DD-r2SCANH with spin-orbit coupling predicts that half-Heusler TaFeSb (F-43m) has a DD-r2SCANH minimum direct gap minus fundamental gap of 0.69 eV.
r2SCAN predicts that CaAu2O6 (P-31m) has a cell volume per atom of 13.2 Å³/atom.